Computed values

Task: estimate the r2SCAN+rVV10 result for Hf3Te2 in I4/mmm.
Answer: axial strain εa (%) at a volume strain of 1% 0.13 and percent change in lattice parameter c per 1% change in volume 0.74

Task: estimate the DFT-r2SCAN result for LaY3V4O16 in C222.
Answer: distance to the convex hull 9 meV atom⁻¹, cohesive energy per atom 6.63 eV per atom and crystallographic density Dx 4.35 g/cm³

Q: What does r2SCAN with spin–orbit coupling give for cuprite cuprous oxide (remark: The undoped crystal's own electrons and holes change the coefficient by 10 μV/K or more up to 10¹⁸ per cm³ at 600 K and up to 10¹⁹ at 900 K, and the second set's often at heavier doping and lower temperature too. Those values, of which some even have their sign reversed, hang on the gap, and on giving electrons and holes the same relaxation time. r2SCAN usually makes a gap too narrow. HSE06 gives these bands a gap of 1.92 eV)?
A: The thermopower of the undoped material at 600 K assuming DOS-proportional scattering is -429 uV/K and the thermopower of the undoped material at 900 K assuming DOS-proportional scattering is -392 uV/K.

Task: estimate the DFT-r2SCAN result for MgSi2B12 in Pnma (absolute temperature 600 K).
Answer: phononic part of the thermal conductivity 9.8 W m⁻¹ K⁻¹, lattice contribution to thermal conductivity in the isotopically pure limit 10 W m⁻¹ K⁻¹, κ_lat (grain size 100 nm) 6.3 W m⁻¹ K⁻¹, lattice thermal diffusivity (D_lat) 2.7 mm²/s, constant-volume volumetric heat capacity ρc_v 3.62 MJ/(m³ K) and heat-capacity-weighted relative anharmonic linewidth (% of phonon frequency) 1.5

Task: estimate the r2SCAN+rVV10 result for La2OTe2 in Ibam (absolute temperature 300 K).
Answer: κ-weighted median phonon group velocity for transport along the most conductive direction 1.7 km/s and median lifetime of heat-carrying phonons along the direction of highest thermal conductivity 7.5 ps

Task: estimate the HSE06 with spin–orbit coupling result for CB electrons in Ca2Ti3O8 in C2/m.
Answer: S (300 K, doping 1e+18 cm⁻³) -625 uV/K, S (300 K, doping 1e+19 cm⁻³) -428 uV/K, S (300 K, doping 1e+20 cm⁻³) -240 uV/K and S (300 K, doping 1e+21 cm⁻³) -106 uV/K

Task: estimate the r2SCAN+rVV10 result for ordered SnTe0.25S0.75 in Pm.
Answer: vibrational free energy F_vib at T = 50 K 23 meV atom⁻¹, vibrational free energy F_vib at T = 100 K 16 meV atom⁻¹, vibrational free energy F_vib at T = 200 K -10 meV atom⁻¹, vibrational free energy F_vib at T = 298 K -48 meV atom⁻¹, vibrational free energy F_vib at T = 600 K -207 meV atom⁻¹ and vibrational free energy F_vib at T = 1000 K -478 meV atom⁻¹

Task: estimate the DFT-r2SCAN result for Bi2O2(SO4) in C2/c.
Answer: average phonon frequency of the Bi atoms 96 cm⁻¹, average phonon frequency of the S atoms 673 cm⁻¹ and average phonon frequency of the O atoms 443 cm⁻¹

Task: estimate the DFT-r2SCAN result for clinopyroxene magnesium metagermanate (absolute temperature 300 K).
Answer: third-order force as a percentage of the second-order force for classical thermal displacements 15, % of heat-carrying phonon scattering from 4ph processes 3 and wave-like tunneling share of κL in percent 4

Q: What does r2SCAN+U give for PdCrF6 in P-1?
A: The cV(298 K) is 0.599 J/(g K).

Task: estimate the DFT-PBEsol result for Co4Ni in I4/m.
Answer: current-weighted average electron MFP ⟨ℓ⟩ at 300 K 67 nm and transport spin polarization P (majority minus minority) 94 %

Task: estimate the DFT-r2SCAN result for terbium calcium oxyborate in Cm.
Answer: volume 12.4 Å³ per atom